First-principles data

HSE06-D3(BJ)//r2SCAN+rVV10 with a CCSD(T) cluster correction run on hydrogen-terminated silicon (110) with one Si-H bond per top-layer atom, etch step (*Si)(*SiH)2SiH + HBr(g) → (*Si)(*SiH)2SiBr + H2(g) (HBr replacing H), 1.25 nm² cell (remark: not checked against measurements; includes a rearrangement after desorption) finished: energy required to desorb the volatile reaction product = -0.73 eV
rev-vdW-DF2//r2SCAN+rVV10 run on monoclinic HfO2(001), hydroxylated, with 7.6 bridging OH groups per square nanometre, etch step *Hf + *OH + HF(g) → *Hf-F + H2O(g) (HF turning OH into H2O), 1.06 nm² cell (remark: not checked against measurements; a better way to the gas may need less) finished: energy of the desorbed gaseous product relative to its adsorbed state = 0.56 eV
r2SCAN+rVV10 run on H-covered Si(001)-2×1, with its top two layers of Ge, reaction H* + H* → H2(g) (recombinative desorption; both atoms leave one Ge atom) with both atoms from the first of two neighbouring top atoms that aren't dimerised (GeH-H and GeH-H), 2.36 nm² cell (remark: not checked against measurements; includes a rearrangement after desorption) finished: energy needed to release the adsorbed product into the gas phase = -0.22 eV
ωB97M-V//r2SCAN+rVV10 run on β-Si3N4(0001) terminated with 6.0 NH2 and 6.0 NH groups per nm², reaction N-H* + Ta(NMe2)5 → N-Ta(NMe2)4* + HNMe2 (first ligand exchange), 1.50 nm² cell (remark: not checked against measurements; includes a rearrangement after desorption) finished: energy needed to release the adsorbed product into the gas phase = -0.48 eV
rev-vdW-DF2//r2SCAN+rVV10 run on (0001) surface of ruthenium carrying 8.9 F per nm² on the terrace, etch step *RuF4 + *F → RuF5(g) (the Ru is an adatom, and takes F from the terrace), 1.01 nm² cell (remark: not checked against measurements; its electronic state is in doubt; the open-shell product is less sure) finished: desorption energy of the gaseous product relative to its most stable adsorbed state found = 3.29 eV
RPBE//r2SCAN+rVV10 run on Mo(110) with 0.9 Br per nm² on its terrace, etch step *MoBr + *Br → MoBr2(g) (the Mo is an adatom, and takes Br from the terrace), 1.12 nm² cell (remark: not checked against measurements; the open-shell product is less sure) finished: desorption energy of the gaseous product relative to its most stable adsorbed state found = 4.42 eV
RPBE//r2SCAN+rVV10 run on Pt(111) with 8.4 F per nm² on its terrace, etch step *PtF3 + *F → PtF4(g) (the Pt is an adatom, and takes F from the terrace), 1.07 nm² cell (remark: not checked against measurements; the open-shell product is less sure) finished: energy of the desorbed gaseous product relative to its adsorbed state = 0.36 eV, desorption energy of the gaseous product relative to its most stable adsorbed state found = 0.53 eV
ωB97M-V//r2SCAN+rVV10 with a CCSD(T) cluster correction run on hydroxylated α-cristobalite SiO2(101) with 4.9 single silanols per nm², reaction O-H* + SiMe2(NMe2)2 → O-SiMe2(NMe2)* + HNMe2 (first ligand exchange), 1.63 nm² cell (remark: not checked against measurements; includes a rearrangement after desorption; the by-product is still bonded) finished: energy needed to release the adsorbed product into the gas phase = -0.50 eV
RPBE//r2SCAN+rVV10 run on (110) surface of niobium carrying 3.3 F per nm² on the terrace, etch step *NbF3 + *F → NbF4(g) (the Nb is an adatom, and takes F from the terrace), 1.23 nm² cell (remark: not checked against measurements; the open-shell product is less sure) finished: desorption energy of the gaseous product relative to its most stable adsorbed state found = 2.06 eV
ωB97M-V//r2SCAN+rVV10 run on hexagonal La2O3(0001) hydroxylated to 10.0 OH/nm², reaction O-Hf(C5H5)(NMe2)2* + H2O → O-Hf(C5H5)(NMe2)(OH)* + HNMe2 (co-reactant's ligand exchange; following O-H* + HfCp(NMe2)3 → O-Hf(C5H5)(NMe2)2* + HNMe2; the grafted Hf is bonded to one O and one OH of the surface), 1.20 nm² cell (remark: not checked against measurements; includes a rearrangement after desorption; other bonds change too) finished: energy needed to release the adsorbed product into the gas phase = -0.74 eV
RPBE//r2SCAN+rVV10 run on NiAl(110) with 1.1 Cl per nm² on its terrace, etch step *NiCl + *Cl → NiCl2(g) (the Ni is an adatom, and takes Cl from the terrace), 0.92 nm² cell (remark: not checked against measurements; a structure isn't fully relaxed; the open-shell product is less sure) finished: energy of the desorbed gaseous product relative to its adsorbed state = 1.81 eV
RPBE//r2SCAN+rVV10 run on pristine rutile TiO2(110), etch step *Ti + *OH + HBr(g) → *Ti-Br + H2O(g) (HBr turning OH into H2O; once the site has reacted with 1 HBr), 1.15 nm² cell (remark: not checked against measurements; a better way to the gas may need less; sensitive to the slab's thickness) finished: energy of the desorbed gaseous product relative to its adsorbed state = 0.84 eV
rev-vdW-DF2//r2SCAN+rVV10 run on hydrogen-terminated germanium (111) with one Ge-H bond per top-layer atom, etch step (*Ge)GeF3 + HF(g) → *GeH + GeF4(g) (HF breaking the last Ge-Ge back bond; once the site has reacted with 2 HF), 1.25 nm² cell (remark: not checked against measurements; a better way to the gas may need less; may include the relief of strain in an etched pit; other bonds change too; the product probably lies well above its usual form) finished: energy required to desorb the volatile reaction product = 0.28 eV
RPBE//r2SCAN+rVV10 run on hydroxylated (0001) surface of α-Al2O3 with a bridging OH density of 15.3 nm⁻², reaction O-H* + Mo(NtBu)2(NMe2)2 → O-Mo(NtBu)2(NMe2)* + HNMe2 (first ligand exchange), 1.37 nm² cell (remark: not checked against measurements; includes a rearrangement after desorption; other bonds change too) finished: energy needed to release the adsorbed product into the gas phase = -1.71 eV
r2SCAN+rVV10 run on TiN(111), with a full layer of NH in the places of the next N, reaction N-H* + Hf(NMe2)4 → N-Hf(NMe2)3* + HNMe2 (first ligand exchange), 0.93 nm² cell (remark: not checked against measurements; includes a rearrangement after desorption) finished: energy needed to release the adsorbed product into the gas phase = -0.64 eV